Calculations on Ca/Zr co-substituted wurtzite GaN with cation-site fractions of 25% Ca and 25% Zr (stress-free, one quasi-random Ga24Ca12Zr12N48 cell) with r2SCAN+rVV10 (remark: not checked against measurements) yield a static dielectric tensor component ε11 = ε22 at constant strain (3 ∥ c) of 11.91 and a static dielectric constant along c at fixed strain of 15.19.

With r2SCAN+rVV10, we obtain for the reaction butanal → C4H7O* + H* (as an enolate) on amorphous TiO2 with 4.1 OH per nm² (1.46 nm² cell) (remark: one patch of a glass that a learned potential made) a Bader charge of the reacting Ti atom at the transition state of 2.38 e, a Bader charge of the reacting C atom at the transition state of -0.17 e and a Bader charge of the reacting H atom at the transition state of 0.46 e.

Calculations on the etch step (*O)3Si(CH3) + H2O(g) → (*O)2Si(CH3)(OH) + *OH (H2O breaking the Si-O back bond) on hydroxylated α-cristobalite SiO₂(101) (4.9 OH/nm², single silanols) (1.63 nm² cell) with HSE06-D3(BJ)//r2SCAN+rVV10 (remark: not checked against measurements) yield an adsorption energy of the pre-reaction complex (negative if exothermic) of -0.57 eV, a ΔE_rxn from isolated reactants to product of 0.01 eV and a reaction energy ΔE at the best site identified (product minus isolated reactants) of -0.07 eV.

With ωB97M-V/SMD//B3LYP-D4, we obtain for the aqueous cleavage of the Si-N bond of Si(OSiH3)2(NH2)-NHSiH3 (a cluster model of silicon oxynitride) by H3PO4 (3 further explicit waters, etchant at 1 mol/L, associative path) (remark: this method missed its lab check) a ΔG of the reactant complex vs. separated reactants (25 °C) of 9.1 kJ/mol, an activation free energy from the separated reactants to the first transition state (Si–O bond formation) at 25 °C of 23.8 kJ/mol, a Gibbs energy change from the separated reactants to the first intermediate (adduct) at 25 °C of -6.4 kJ/mol, a G(TS2, 2 H transfers) − G(separated reactants) at 25 °C of 17.4 kJ/mol, a G_rel of intermediate 2 (adduct, 25 °C, reference: reactants at infinite separation) of -15.3 kJ/mol and a Gibbs energy ΔG of the Si–N bond-breaking transition state TS3 at 25 °C referenced to infinitely separated reactants of -3.1 kJ/mol.

Calculations on the gas-phase ion-pair formation e⁻ + BF3(NHMe2) → BF3⁻ + HNMe2⁺ + e⁻ with B2GP-PLYP-D3(BJ)//ωB97X-D3(BJ) (remark: not checked against measurements) yield a 0 K thermochemical threshold energy of 9.94 eV.

Calculations on Hf₂Al (I4/mcm) with optB88-vdW//rev-vdW-DF2 yield a formation energy of -0.3 eV per atom.

Calculations on a surface Cu atom (bonded to 9 Cu, and to Mo of the adsorbate; 0.1 Å below the adsorbate-free surface's top heavy atom; one of 2 alike) beside the adsorbed product of the step MoO2Cl* → MoO2* + Cl* (earlier: MoO2Cl2 dissociates at its bond to Cl) on bare Cu(111) surface (coverage 1.14 per nm²) with RPBE ΔSCF on r2SCAN+rVV10 geometries (remark: its lab check passed, but had no case like this; the product may have lower forms) yield a Cu 2p3/2 core-level binding energy relative to EF (calibrated against one experimental peak) of 932.95 eV and a Cu 2p3/2 BE shift from the substrate signal of 0.14 eV.

Calculations on the reaction Rh(acac)(cod)(g) + 23/4 HCHO(g) → Rh(s) + 27/4 CH2CO(g) + CO(g) + 17/4 CH4(g) (acac: acetylacetonate, cod: 1,5-cyclooctadiene) with rev-vdW-DF2 (remark: this method missed its lab check, putting depositions too far uphill) yield a reaction energy (electronic) of 1.84 eV, a Gibbs reaction energy at 200 °C, all gases at 1 bar each of -3.06 eV, a Gibbs reaction energy at 300 °C, all gases at 1 bar each of -3.97 eV and a Gibbs reaction energy at 400 °C, all gases at 1 bar each of -4.88 eV.

With DD-PBE0, we obtain for interstitial H in amorphous In-Ga oxide (In:Ga = 1:2) (180-atom sample no. 8, Fermi level at the conduction band minimum, against ½H2) (remark: a learned potential made the glass; the activation energy is too high, to judge by measurements) an E_f + Em (lowest formation energy, long-range migration barrier), q = +1 of 1.16 eV.

Calculations on the aqueous half-reaction [WO2(OH)2(H2O)2] + H⁺ + e⁻ ⇌ [WO(OH)3(H2O)2] with r2SCAN-D4/SMD//B3LYP-D4 with no outer waters (remark: the same calculation in ωB97M-V/SMD missed its lab check; the method's mean absolute error on like measurements is 0.26 V) yield an E° vs SHE of -0.89 V.

With r2SCAN meta-GGA, we obtain for extra O atom at an interstitial site in an Pt(111)/a-HfO₂/Pt(111) sandwich (1.9 Å from the electrode's outer plane at interface 2, 9.9×10¹³ per cm²) (remark: one site in one model; includes a wider rearrangement of the stack; only its sign was checked against measurements) a ΔΦe, positive for increasing effective work function of 0.47 eV.

Calculations on O vacancy near the amorphous ZrO₂/amorphous Al₂O₃ interface (1.9 Å into the amorphous Al2O3 from interface 1, total charge +1, reaction: H in the O vacancy → the vacancy + H on a nearby anion) with HISS (remark: one path at one site in one model; the reactants have a lower arrangement; the products have a lower arrangement; not checked against measurements) yield an energy change of the reaction (products minus reactants) of 1.08 eV.

With GGA-PBEsol, we obtain for interstitial H at the metastable form of the coincidence interface of IrAl(110) with O-terminated α-quartz SiO2(0001) (one solute atom per 1.27 nm², matched at 10:6 surface cells, rotated by 0°, SiO2 strained by 1.4% and -0.6%) (remark: the same calculation in r2SCAN missed its lab check; an idealized interface, with no sites tried inside the SiO2; the partner has distorted; the clean interface may be only metastable; the conductor would break within itself first; the fracture surfaces are metastable; the bare oxygen-rich face may have a lower form) a Rice-Wang change in work of separation per solute atom, solute on the IrAl fracture surface (negative if embrittling) of 0.25 eV.

With HSE06 hybrid DFT, we obtain for N occupying the oxygen site in amorphous 3:1:2 In-Ga-Zn oxide (at an O site originally bonded to In at 2.10 Å, In at 2.18 Å, In at 2.21 Å, In at 2.27 Å, Fermi level at the conduction band minimum, against ½N2 and ½O2) (remark: a learned potential made the glass; not checked against measurements, and a related check on crystals missed; a single hole may be bound too weakly; one site in one model) a defect formation energy, q = 0 of 4.86 eV.

With rev-vdW-DF2, we obtain for an adlayer of CH3 on Si/Ti-terminated C54-TiSi2(131) (axes a < b < c) (1.11 nm² cell) (remark: the surface itself rearranges; at best metastable in rev-vdW-DF2; a forced packing, past saturation) an electron work function at a surface coverage of 12.7 nm⁻² of 4.22 eV and a mean atoms-in-molecules (Bader) net charge per adsorbate at 12.7 per square nanometre of -0.62 e.

With transition-state theory on optB88-vdW//r2SCAN+rVV10, we obtain for the reaction [C6H18NSi2]* + MoO2Cl2 → Cl* + [C6H18NSi2]MoO2Cl* at a full inhibitor layer of hexamethyldisilazane (bound by SiMe3(NHSiMe3) → Si2C6H18N* + ½ H2; 1.7 per nm²) on clean (100) surface of TiN (1.78 nm² cell, gas at 10 Pa) (remark: not checked against measurements; a lower path may exist; from a constrained structure, not a true saddle; in the adsorbed product the ligand only bridges to the surface; its electronic state is in doubt; the top may be a constrained point on the way into the layer; with estimated vibrations) a log10 of the site-normalized net reaction rate in s⁻¹ at 250 °C, with competing channels neglected of -15.2, a log10 of the site-normalized net reaction rate in s⁻¹ at 400 °C, with competing channels neglected of -8.8 and a log10 of the site-normalized net reaction rate in s⁻¹ at 550 °C, with competing channels neglected of -4.8.

With optB88-vdW//r2SCAN+rVV10, we obtain for the reaction [C4H11N]* + MoCl5 → [C4H11N]·MoCl5 at a full inhibitor layer of butylamine (bound by BuNH2 → C4H11N*; 1.7 per nm²) on amorphous Si₃N₄ film surface with NH₂ and NH site densities of 4.3 and 4.3 nm⁻², respectively (1.16 nm² cell) (remark: not checked against measurements; its edge-sharing tetrahedra may be unusually reactive; one patch of a glass that a learned potential made; the slab has a lower form) an adsorbed-product state energy with respect to the isolated reactants of -2.03 eV and a reaction energy to the fully separated products, referenced to the separated reactants of -0.41 eV.

Calculations on one Se atom on free-standing monolayer h-BN with a divacancy with RPBE-D3(0) on r2SCAN+rVV10 geometries (remark: r2SCAN+rVV10 missed the one such barrier measured; bonds of the sheet break open; partly strain, at r2SCAN+rVV10's lattice constant) yield an ETS for permeation (relative to the free atom) of -4.68 eV and an energy relative to an adatom on the pristine sheet (at the transition state for passing through) of -4.27 eV.

With LAK + Landauer transport, we obtain for the bcc Mo(001) / fcc Ir(001) junction (listed from the bottom up, matched at 10:13 surface cells, strained by up to 0.8%, each crystal's close-packed rows turned from the last one's by 15°) (remark: the same calculation in r2SCAN missed its lab check; an idealized interface) a resistance-area product of 1.53 fΩ m², an average electron reflection coefficient, incident from the bottom Mo of 62.5 %, an average reflection probability R for electrons incident from the upper Ir side of 76.8 % and a Landauer conductance per unit cross-sectional area of 0.4538 ×10¹⁵ S/m².

Calculations on NbN (Fm-3m) (in tension along [100], other stresses relaxed) with GGA-PBEsol (remark: in r2SCAN the structure is unstable, or nearly so, even before it's strained) yield a true tensile stress σ at ε = 15% of 31.2 GPa.

Calculations on an O atom (bonded to 1 In, 1 Ga and 1 Zn; 2.43 Å from the defect) at an O vacancy (charge 0; the missing O was bonded to 1 In and 2 Ga; nearest metals Ga at 1.6 Å, Ga at 1.6 Å, In at 2.7 Å, Ga at 3.2 Å and Zn at 3.3 Å) in amorphous multicomponent oxide with In, Ga and Zn cations in a mole ratio of 2:1:2 with HSE06 on r2SCAN geometries (remark: such values missed their lab check; a learned potential made the glass) yield a ¹⁷O C_Q of 4.16 MHz.

With harmonic transition-state theory on optB88-vdW//rev-vdW-DF2, we obtain for Al(CH₂CHCH₂)Cl(ads) → Al(CH₂CHCH₂)(ads) + Cl(ads) on RhAl(110) with mixed Al/Rh termination (remark: the same calculation in rev-vdW-DF2 missed its lab check on barriers) a base-10 logarithm of the forward reaction rate constant in s⁻¹ at 200 °C of 7.6, a base-10 logarithm of the forward reaction rate constant in s⁻¹ at 300 °C of 8.6, a base-10 logarithm of the forward reaction rate constant in s⁻¹ at 400 °C of 9.3 and a 300 °C reverse rate constant per site at unit coverages, log10(k/s⁻¹) of 12.3.

With RPBE//rev-vdW-DF2, we obtain for Co(iPr-dad)2 adsorbed on Al/Co-terminated CoAl(110) (iPr-dad: 1,4-diisopropyl-1,4-diazabutadiene) (remark: the same calculation in rev-vdW-DF2 missed its lab check) a binding energy to the surface (negative if bound) of 1.26 eV and a formation energy referenced to solid Co and gas-phase CH₄, NH₃ and H₂ of 20.88 eV.

Calculations on Mo replacing Ru at the I1 fault, (0001) plane, in Ru (P6₃/mmc) with r2SCAN meta-GGA (remark: this method missed its lab check; the reference site may not be converged) yield a change in fault energy per 1% of sites, estimated for a dilute random solid solution of -2.5 mJ/m².

With HSE06 on r2SCAN geometries, we obtain for an O atom (bonded to 1 In, 1 Ga and 2 Zn at 1.84 to 2.30 Å) in amorphous InGaZnO4 (defect-free, quenched sample 1) (remark: such values missed their lab check; a learned potential made the glass) a ¹⁷O C_Q of -3.65 MHz.

Calculations on the aqueous cleavage of the Zr-O bond of Zr(OH)3-OZr(OH)3 (a cluster model of ZrO2) by HF (3 further explicit waters, etchant at 1 mol/L, a path on which the metal first binds the new group) with r2SCAN-D4/SMD//B3LYP-D4 (remark: this method missed its lab check; includes the metal's uptake of water; the metal may hold too few waters; forms with a further bridge, which can be much lower, were left out) yield a ΔG of the reactant complex vs. separated reactants (25 °C) of -66.3 kJ/mol, an activation free energy from the separated reactants to the first transition state (Zr–F bond formation) at 25 °C of -50.2 kJ/mol, a ΔG(INT) relative to isolated reactants (bond unbroken, new metal-bound group other than H₂O, T = 25 °C) of -116.4 kJ/mol, a ΔG(isolated reactants → transition state 2) for cleavage of the Zr–O bond at 25 °C of -68.9 kJ/mol and a ΔG of the product complex vs. separated reactants (25 °C) of -86.7 kJ/mol.

Calculations on Crᵢ in rhombohedral BaTiO₃ with r2SCAN with HSE06 band edges (remark: a lower state may be missing; less sure for a partly filled d or f shell; a charge may not be stable; the host's gap is unsure) yield an E(+3/+4) - E_VBM of 1.07 eV and an E_CBM - E(+3/+4) of 2.89 eV.

With ωB97M-V//ωB97X-D3(BJ), we obtain for the gas-phase ion-pair formation e⁻ + nOctSH → CH3CH2CH2CH2CH2CH2CH2CH2⁺ (rearranged) + SH⁻ + e⁻ (parent molecule: 1-octanethiol) (remark: not checked against measurements) a 0 K thermochemical threshold energy of 7.62 eV.

With r2SCAN + T-matrix and Boltzmann transport, we obtain for W on Ga's site in wurtzite GaN (P63mc) (charge +3, no free-carrier scattering, averaged over directions) (remark: this method missed its lab check on dopants that give free carriers; the defect's scattering is probably a little low) a defect concentration for a 10% reduction in lattice thermal conductivity at 300 K of 3e+18 cm^-3 and a defect concentration for a 50% reduction in lattice thermal conductivity at 300 K of 4.5e+19 cm^-3.

Calculations on SiH2Cl adsorbed on Si-terminated tetragonal MoSi2(112) precovered with 12.1 O per nm² (1.24 nm² cell) with r2SCAN+rVV10//rev-vdW-DF2 (remark: the same calculation in rev-vdW-DF2 missed its lab check on clean surfaces; the surface itself rearranges; an adsorbed state may be short-lived; the layer has a lower arrangement that the search missed; may include a further rebuilding of the surface) yield a ΔE_ads relative to the clean surface (positive = weaker adsorption) of 0.66 eV.

With B3LYP-D4/C-PCM, we obtain for the second transition state in the aqueous oxidation of the Si-Ge bond of SiH2F-GeH3 (a cluster model of SiGe) by HO2⁻ (3 further explicit waters, etchant at 1 mol/L, multistep oxidation; at this point: Ge-O forms, Si-Ge breaks and O-O breaks) a Si–Ge(leaving group) distance of 2.544 Å and a magnitude of the imaginary frequency ν‡ of 436 cm⁻¹.

Calculations on an In atom (bonded to 6 O; to 7 O without the defect; 2.31 Å from the defect) at an O vacancy (charge +2; the missing O was bonded to 3 In and 1 Zn; nearest metals Zn at 2.1 Å, In at 2.2 Å, In at 2.3 Å, In at 2.3 Å and Ga at 3.4 Å) in amorphous In-Ga-Zn oxide (In:Ga:Zn = 10:1:1) with LAK on r2SCAN geometries (remark: such values missed their lab check, which had only other elements; a learned potential made the glass) yield a ¹¹⁵In nuclear quadrupole coupling constant (C_Q) of 110 MHz.